Simulation summary

[r²SCAN] Ga2Zr5C3 (#166): rigidity modulus = 104 GPa, E = 253 GPa
[r2SCAN+D4] beta-divanadium pentoxide: rigidity modulus = 44 GPa, E = 106 GPa
[r²SCAN] Bi2ZnBa (#139): rigidity modulus = 21 GPa, E = 53 GPa
[r²SCAN] Zr3BN (#63): rigidity modulus = 93 GPa, E = 236 GPa